Calculations on a (11-20) slab of CaCN2 [R-3m, rhombohedral] (7.4 Å film) with revPBE yield a computed E_g of 3.02 eV. With PBEsol, we obtain for a (101) slab of RuSn2 [I4/mcm, tetragonal] (4.2 Å film) a computed E_g of 0.00 eV. With PBE+D3, we obtain for a (010) slab of ordered Ge0.5Si0.5O2 [Cmmm, orthorhombic] (15.3 Å film) a computed E_g of 2.28 eV. Calculations on a 2D form of GaSe with HSE06@PBE yield a computed E_g of 2.51 eV.